AlBN$_{2}$, isolated sheet
functional: GGA-PBEsol
mean 2D Young's modulus: 147.4 N/m

BN, isolated sheet
functional: GGA-PBEsol
mean 2D Young's modulus: 276.6 N/m

Si$_{5}$C$_{3}$, isolated sheet
functional: CHGNet 0.3.0 (machine-learned potential)
mean 2D Young's modulus: 62.19 N/m

In$_{2}$Ga$_{4}$Se$_{3}$Te$_{2}$S, isolated sheet
functional: GGA-PBEsol
mean 2D Young's modulus: 59.76 N/m

Al6Te3Se2S, sheet
functional: MACE-MPA-0 (machine-learned potential)
mean 2D Young's modulus: 49.16 N/m

Pb$_{3}$I$_{5}$Cl, isolated sheet
functional: GGA-PBEsol
mean 2D Young's modulus: 13.45 N/m

In3GaTe4, sheet
functional: SevenNet-0 (machine-learned potential)
mean 2D Young's modulus: 29.96 N/m
mixing enthalpy ΔH$_{mix}$ with respect to InTe and GaTe in the same 2D structure: 11.69 meV per atom

BaSrF$_{2}$I$_{2}$, isolated sheet
functional: MACE-MPA-0 (machine-learned potential)
mean 2D Young's modulus: 34.08 N/m

CrCl$_{3}$, isolated sheet
functional: GGA-PBEsol
mean 2D Young's modulus: 35.71 N/m
largest atomic spin magnetic moment: 2.836 Bohr magnetons

Al3BP4, sheet
functional: GGA-PBEsol
mean 2D Young's modulus: 69.02 N/m

InGaSe$_{2}$, isolated sheet
functional: MACE-MPA-0 (machine-learned potential)
mean 2D Young's modulus: 57.08 N/m
mixing enthalpy ΔH$_{mix}$ with respect to InSe and GaSe in the same 2D structure: 5.501 meV per atom

InTe, sheet
functional: SevenNet-0 (machine-learned potential)
mean 2D Young's modulus: 27.78 N/m

AlBP$_{2}$, isolated sheet
functional: PET-OMat-S+D3(BJ) (machine-learned potential)
mean 2D Young's modulus: 80.30 N/m

FeCl$_{3}$, isolated sheet
functional: r²SCAN
remark: not the ground state
mean 2D Young's modulus: 28.30 N/m
largest atomic spin magnetic moment: 3.994 Bohr magnetons

TaNb$_{3}$S$_{8}$, isolated sheet
functional: SevenNet-l3i5 (machine-learned potential)
mean 2D Young's modulus: 72.68 N/m

InGa$_{3}$Se$_{4}$, isolated sheet
functional: MACE-MPA-0 (machine-learned potential)
mean 2D Young's modulus: 58.48 N/m
mixing enthalpy ΔH$_{mix}$ with respect to InSe and GaSe in the same 2D structure: 12.29 meV per atom

SnPtTeSSe$_{2}$, isolated sheet
functional: GGA-PBEsol
mean 2D Young's modulus: 63.40 N/m

Hf3Se5S, sheet
functional: GGA-PBEsol
mean 2D Young's modulus: 71.89 N/m

InSe, isolated sheet
functional: GGA-PBEsol
mean 2D Young's modulus: 49.97 N/m

ScBiSb$_{2}$Te$_{6}$, isolated sheet
functional: GGA-PBEsol
mean 2D Young's modulus: 52.99 N/m
mixing enthalpy ΔH$_{mix}$ with respect to BiSbTe$_{3}$ and ScSbTe$_{3}$ in the same 2D structure: -0.077 meV per atom

Hf2ZrS6, sheet
functional: PET-MAD-S 1.6+D3(BJ) (machine-learned potential)
mean 2D Young's modulus: 72.44 N/m

Al$_{2}$SeS, isolated sheet
functional: PET-OMat-S (machine-learned potential)
mean 2D Young's modulus: 69.85 N/m

FePTe$_{3}$, isolated sheet
functional: GGA-PBE
mean 2D Young's modulus: 61.37 N/m

Ga6Te5Se, sheet
functional: GGA-PBEsol
mean 2D Young's modulus: 60.41 N/m

Si, isolated sheet
functional: GGA-PBEsol
mean 2D Young's modulus: 70.63 N/m

GaSe, sheet
functional: PET-MAD-S 1.6 (machine-learned potential)
mean 2D Young's modulus: 73.23 N/m

HfZrTa2Se8, sheet
functional: PET-OMat-S (machine-learned potential)
mean 2D Young's modulus: 72.89 N/m
mixing enthalpy ΔH$_{mix}$ with respect to HfTaSe$_{4}$ and ZrTaSe$_{4}$ in the same 2D structure: 0.043 meV per atom

Al2Ga2TeSeS2, sheet
functional: MACE-MPA-0 (machine-learned potential)
mean 2D Young's modulus: 49.29 N/m
mixing enthalpy ΔH$_{mix}$ with respect to Ga$_{4}$TeSeS$_{2}$ and Al$_{4}$TeSeS$_{2}$ in the same 2D structure: -26.48 meV per atom

InAlSSe, sheet
functional: r²SCAN
mean 2D Young's modulus: 68.33 N/m

Si$_{7}$C, isolated sheet
functional: GFN1-xTB (tight binding)
mean 2D Young's modulus: 58.12 N/m

HfTeSe, isolated sheet
functional: r2SCAN+rVV10
remark: doubtful: differences from other cells or methods may come from unequal k-meshes, smearings or other settings
mean 2D Young's modulus: 62.10 N/m

Mo2SeSTe2, free-standing 2D crystal
functional: GGA-PBEsol
mean 2D Young's modulus: 105.1 N/m